First-principles data

| formula | case | method | remark | total electron-impact ionization cross section at 10 eV [Å²] | total electron-impact ionization cross section at 12 eV [Å²] | total electron-impact ionization cross section at 15 eV [Å²] | total electron-impact ionization cross section at 20 eV [Å²] | total electron-impact ionization cross section at 30 eV [Å²] | total electron-impact ionization cross section at 50 eV [Å²] |
|---|---|---|---|---|---|---|---|---|---|
| gaseous GaH2(OiPr) | name: dihydrido(isopropoxo)gallium | binary-encounter-Bethe (BEB) theory on Hartree-Fock orbitals with an ωB97M-V threshold | not checked against measurements | 0.0116 | 0.253 | 1.31 | 4.12 | 8.34 | 12.0 |
| gaseous Ta(NtBu)(NH2)3 | name: triamido(tert-butylimido)tantalum | binary-encounter-Bethe (BEB) theory on Hartree-Fock orbitals with an ωB97M-V threshold | not checked against measurements; Hartree-Fock's electronic state may differ from DFT's | 0.537 | 1.57 | 3.94 | 9.36 | 17.2 | 23.8 |
| gaseous Se(SMe)2 | name: bis(methanethiolato)selenium | binary-encounter-Bethe (BEB) theory on Hartree-Fock orbitals with an ωB97M-V threshold | not checked against measurements | 0.423 | 1.63 | 3.86 | 7.82 | 13.0 | 16.8 |
| gaseous SnMe3Cl | name: chlorotrimethyltin | binary-encounter-Bethe (BEB) theory on Hartree-Fock orbitals with an ωB97M-V threshold | not checked against measurements | 0.00121 | 0.608 | 2.26 | 6.17 | 11.4 | 15.4 |
| gaseous MoF3Cl | name: chlorotrifluoromolybdenum | binary-encounter-Bethe (BEB) theory on Hartree-Fock orbitals with an ωB97M-V threshold | not checked against measurements; Hartree-Fock's electronic state may differ from DFT's | 0.0202 | 0.234 | 0.660 | 2.02 | 4.95 | 7.87 |
| gaseous AlH2Ph | name: dihydrido(phenyl)aluminium | binary-encounter-Bethe (BEB) theory on Hartree-Fock orbitals with an ωB97M-V threshold | not checked against measurements | 0.270 | 1.12 | 3.03 | 6.64 | 11.7 | 15.6 |
| gaseous WS2 | name: tungsten disulfide | binary-encounter-Bethe (BEB) theory on Hartree-Fock orbitals with an ωB97M-V threshold | not checked against measurements; Hartree-Fock's electronic state may differ from DFT's; a ground state's spin is unsure | 0.306 | 1.09 | 3.34 | 6.48 | 10.0 | 12.2 |
| gaseous Rh(OMe)2 | name: dimethoxorhodium | binary-encounter-Bethe (BEB) theory on Hartree-Fock orbitals with an ωB97M-V threshold | not checked against measurements; Hartree-Fock's electronic state may differ from DFT's | 0.0708 | 0.268 | 1.33 | 3.68 | 7.74 | 11.5 |
| gaseous Sn(OH)2 | name: dihydroxotin | binary-encounter-Bethe (BEB) theory on Hartree-Fock orbitals with an ωB97M-V threshold | not checked against measurements | 0.0191 | 0.342 | 1.07 | 2.62 | 4.86 | 6.69 |
| gaseous ZnCl | name: zinc monochloride | binary-encounter-Bethe (BEB) theory on Hartree-Fock orbitals with an ωB97M-V threshold | not checked against measurements | 0.127 | 0.418 | 1.47 | 2.99 | 4.80 | 6.18 |
| gaseous Al(tBu)3 | name: tris(tert-butyl)aluminium | binary-encounter-Bethe (BEB) theory on Hartree-Fock orbitals with an ωB97M-V threshold | not checked against measurements | 0.788 | 1.65 | 4.60 | 12.4 | 24.1 | 33.7 |
| gaseous CH2FCF2 | name: 1,1,2-trifluoroethyl radical | binary-encounter-Bethe (BEB) theory on Hartree-Fock orbitals with an ωB97M-V threshold | not checked against measurements | 0.0130 | 0.104 | 0.233 | 0.790 | 2.71 | 5.04 |
| gaseous SnCl2(OtBu) | name: (tert-butoxo)dichlorotin | binary-encounter-Bethe (BEB) theory on Hartree-Fock orbitals with an ωB97M-V threshold | not checked against measurements | 0.104 | 0.321 | 2.01 | 6.74 | 13.6 | 19.5 |
| gaseous IrCl(CO) | name: carbonylchloroiridium | binary-encounter-Bethe (BEB) theory on Hartree-Fock orbitals with an ωB97M-V threshold | not checked against measurements; Hartree-Fock's electronic state may differ from DFT's | 0.0305 | 0.441 | 1.74 | 4.10 | 7.54 | 10.4 |
| gaseous HfCl3(SMe) | name: trichloro(methanethiolato)hafnium | binary-encounter-Bethe (BEB) theory on Hartree-Fock orbitals with an ωB97M-V threshold | not checked against measurements; Hartree-Fock's electronic state may differ from DFT's | 0.0376 | 0.431 | 2.21 | 6.84 | 12.9 | 17.6 |
| gaseous SiHBrI | name: bromoiodosilyl radical | binary-encounter-Bethe (BEB) theory on Hartree-Fock orbitals with an ωB97M-V threshold | not checked against measurements | 0.253 | 1.06 | 3.27 | 6.59 | 10.4 | 12.6 |
| gaseous Sn(acac)2 | name: bis(acetylacetonato)tin | binary-encounter-Bethe (BEB) theory on Hartree-Fock orbitals with an ωB97M-V threshold | not checked against measurements | 0.604 | 1.74 | 3.89 | 9.75 | 19.4 | 28.2 |
| gaseous GeCl(NH2)2 | name: diamidochlorogermanium | binary-encounter-Bethe (BEB) theory on Hartree-Fock orbitals with an ωB97M-V threshold | not checked against measurements | 0.194 | 0.513 | 1.80 | 4.28 | 7.83 | 10.7 |
| gaseous Zn(OSiH3) | name: (siloxo)zinc | binary-encounter-Bethe (BEB) theory on Hartree-Fock orbitals with an ωB97M-V threshold | not checked against measurements | 0.121 | 0.431 | 1.38 | 3.18 | 5.70 | 7.73 |
| gaseous Si(O)Me2 | name: dimethyloxosilicon | binary-encounter-Bethe (BEB) theory on Hartree-Fock orbitals with an ωB97M-V threshold | not checked against measurements | 0.0203 | 0.254 | 0.959 | 3.07 | 6.38 | 9.25 |
| gaseous SiH3(tBu) | name: (tert-butyl)silane | binary-encounter-Bethe (BEB) theory on Hartree-Fock orbitals with an ωB97M-V threshold | not checked against measurements | 0.00649 | 0.297 | 1.54 | 4.94 | 10.0 | 14.1 |
| gaseous SiMe3(OtBu) | name: (tert-butoxy)trimethylsilane | binary-encounter-Bethe (BEB) theory on Hartree-Fock orbitals with an ωB97M-V threshold | not checked against measurements | 0.0605 | 0.385 | 1.83 | 7.04 | 14.9 | 21.7 |
| gaseous OPh | name: phenoxyl radical | binary-encounter-Bethe (BEB) theory on Hartree-Fock orbitals with an ωB97M-V threshold | not checked against measurements | 0.117 | 0.498 | 1.48 | 3.79 | 7.80 | 11.6 |
| gaseous SiH2(NCO) | name: dihydrido(isocyanato)silicon | binary-encounter-Bethe (BEB) theory on Hartree-Fock orbitals with an ωB97M-V threshold | not checked against measurements | 0.199 | 0.446 | 1.11 | 2.59 | 5.09 | 7.20 |